{"compound": "clean α-Al₂O₃(0001)", "system": "surface Al atom (bonded to 5 O; 1.4 Å below the adsorbate-free surface's top heavy atom) beside reacted Ta(NMe2)5 (split into C8H24N4Ta (on Al and O) and C2H6N (on Al)), coverage 0.73 per nm²", "method": "r2SCAN on r2SCAN+rVV10 geometries", "remark": "other products may be lower", "Q_Bader of Al (ground state) [e]": 2.50, "final-state Bader charge of Al, including the core-hole charge [e]": 2.95}